formula	space group	theory	result
LiCu2P2	I4/mmm, #139	r2SCAN	smallest phosphorus–phosphorus separation d_min 2.14 Å; minimum copper–phosphorus bond distance d_min 2.33 Å; minimum lithium–phosphorus bond distance d_min 2.93 Å
SrCdGeS4	Ama2, #40	r2SCAN+rVV10	minimum germanium–sulfur bond distance d_min 2.19 Å; minimum cadmium–sulfur bond distance d_min 2.46 Å; minimum strontium–sulfur bond distance d_min 3.02 Å
ordered ZnTe0.5Se0.5	R3m, #160	r2SCAN+rVV10	minimum zinc–selenium bond distance d_min 2.44 Å; minimum zinc–tellurium bond distance d_min 2.59 Å
ordered Hg0.25Zn0.75S	Pmn21, #31	r2SCAN	minimum zinc–sulfur bond distance d_min 2.33 Å; minimum mercury–sulfur bond distance d_min 2.55 Å
TeSO4	Cc, #9	r2SCAN	minimum sulfur–oxygen bond distance d_min 1.49 Å; minimum tellurium–oxygen bond distance d_min 1.90 Å
AgSCN	C2/c, #15	r2SCAN	minimum carbon–nitrogen bond distance d_min 1.17 Å; minimum carbon–sulfur bond distance d_min 1.64 Å; minimum silver–nitrogen bond distance d_min 2.14 Å
NaNbSe2	P63/mmc	r2SCAN	minimum niobium–selenium bond distance d_min 2.63 Å; minimum sodium–selenium bond distance d_min 2.92 Å
Er(OH)2Cl	P21/m	r2SCAN+rVV10	minimum oxygen–hydrogen bond distance d_min 0.97 Å; minimum erbium–oxygen bond distance d_min 2.29 Å; minimum hydrogen–chlorine bond distance d_min 2.45 Å
BaGeF6	R-3m	r2SCAN	minimum germanium–fluorine bond distance d_min 1.80 Å; minimum barium–fluorine bond distance d_min 2.79 Å
In2GaF8	C2/m	r2SCAN	minimum gallium–fluorine bond distance d_min 1.84 Å; minimum indium–fluorine bond distance d_min 2.13 Å
ZnP2	Pna21, #33	r2SCAN	smallest phosphorus–phosphorus separation d_min 2.18 Å; minimum zinc–phosphorus bond distance d_min 2.35 Å
PuF3	P63/mmc, #194	r2SCAN	minimum plutonium–fluorine bond distance d_min 2.36 Å
La2Cu2O5	P42/m, #84	r2SCAN	minimum copper–oxygen bond distance d_min 1.97 Å; minimum lanthanum–oxygen bond distance d_min 2.37 Å
Ba6Zn6ZrS14	I4/mcm, #140	r2SCAN+rVV10	minimum zinc–sulfur bond distance d_min 2.28 Å; minimum zirconium–sulfur bond distance d_min 2.46 Å; minimum barium–sulfur bond distance d_min 3.13 Å
ZnMo2O7	P21, #4	r2SCAN	minimum molybdenum–oxygen bond distance d_min 1.73 Å; minimum zinc–oxygen bond distance d_min 1.96 Å
TlSbTe2	R-3m, #166	r2SCAN+rVV10	minimum antimony–tellurium bond distance d_min 3.09 Å; minimum thallium–tellurium bond distance d_min 3.36 Å
Li2B2O4(OH)4	P21/c	r2SCAN+rVV10	minimum hydrogen–oxygen bond distance d_min 0.98 Å; minimum boron–oxygen bond distance d_min 1.44 Å; smallest oxygen–oxygen separation d_min 1.48 Å; minimum lithium–oxygen bond distance d_min 1.96 Å
K3CuSe2	R-3c, #167	r2SCAN+rVV10	minimum copper–selenium bond distance d_min 2.24 Å; minimum potassium–selenium bond distance d_min 3.28 Å
Li4NH	I41/a, #88	r2SCAN	minimum lithium–hydrogen bond distance d_min 1.93 Å; minimum lithium–nitrogen bond distance d_min 2.01 Å
In3SbS6	P21/m, #11	r2SCAN+rVV10	minimum indium–sulfur bond distance d_min 2.48 Å; minimum antimony–sulfur bond distance d_min 2.52 Å
TbCuB5O10	Ibam, #72	r2SCAN	minimum boron–oxygen bond distance d_min 1.34 Å; minimum copper–oxygen bond distance d_min 1.97 Å; minimum terbium–oxygen bond distance d_min 2.27 Å
LiLa4CuO8	Cmmm, #65	r2SCAN	minimum copper–oxygen bond distance d_min 1.81 Å; minimum lithium–oxygen bond distance d_min 1.91 Å; minimum lanthanum–oxygen bond distance d_min 2.34 Å
KNaTe	Pnma, #62	r2SCAN+rVV10	minimum sodium–tellurium bond distance d_min 3.11 Å; minimum potassium–tellurium bond distance d_min 3.52 Å
ordered CaSe0.5S0.5	R-3m, #166	r2SCAN	minimum calcium–sulfur bond distance d_min 2.87 Å; minimum calcium–selenium bond distance d_min 2.94 Å
CaBi2O5	Cmcm, #63	r2SCAN	minimum bismuth–oxygen bond distance d_min 2.12 Å; minimum calcium–oxygen bond distance d_min 2.28 Å
LaGaTeO6	P-31c, #163	r2SCAN	minimum tellurium–oxygen bond distance d_min 1.93 Å; minimum gallium–oxygen bond distance d_min 1.99 Å; minimum lanthanum–oxygen bond distance d_min 2.46 Å
chalcopyrite LiGaTe2	-	r2SCAN+rVV10	minimum gallium–tellurium bond distance d_min 2.62 Å; minimum lithium–tellurium bond distance d_min 2.74 Å
RbScO2	R-3m, #166	r2SCAN	minimum scandium–oxygen bond distance d_min 2.16 Å; minimum rubidium–oxygen bond distance d_min 2.84 Å
MnHfF6	R-3, #148	r2SCAN+U	minimum hafnium–fluorine bond distance d_min 2.00 Å; minimum manganese–fluorine bond distance d_min 2.11 Å
Ca6Se5	C2/m, #12	r2SCAN+rVV10	minimum calcium–selenium bond distance d_min 2.93 Å
AgMnCrS4	Imma, #74	r2SCAN	minimum manganese–sulfur bond distance d_min 2.38 Å; minimum chromium–sulfur bond distance d_min 2.40 Å; minimum silver–sulfur bond distance d_min 2.44 Å
BiAsSe3	R3m, #160	r2SCAN+rVV10	minimum arsenic–selenium bond distance d_min 2.66 Å; minimum bismuth–selenium bond distance d_min 2.82 Å